Computed values

When AgNiAl3 in R3m is calculated with MACE-MPA-0 (machine-learned potential), the K<sub>0</sub> is 95 GPa.
We ran PBE on silver in Fm-3m, #225 and found that its K<sub>0</sub> is 91 GPa. Experiment gives it a bulk modulus of 103.6 GPa.
When MoW<sub>3</sub>O<sub>12</sub> in Cmmm, #65 is calculated with PET-OMat-S (machine-learned potential), the K<sub>0</sub> is 213 GPa.
We ran GFN1-xTB (tight binding) on Ni<sub>3</sub>CoGeSi<sub>3</sub> in Pm, #6 (remark: doubtful: it relaxed to a cell whose proportions differ from the given one's by over 8%) and found that its K<sub>0</sub> is 107 GPa.
When Ba2HfZrO6 in P4/mmm is calculated with PBEsol, the K<sub>0</sub> is 168 GPa.
We ran PBE on YPbPO in P4/mmm and found that its K<sub>0</sub> is 75 GPa.
We ran PET-MAD-S 1.6 (machine-learned potential) on Be<sub>2</sub>LiGe<sub>2</sub> in P4/nmm, #129 and found that its K<sub>0</sub> is 71 GPa.
We ran PBEsol on BiMgNa in P4/nmm, #129 and found that its K<sub>0</sub> is 26 GPa.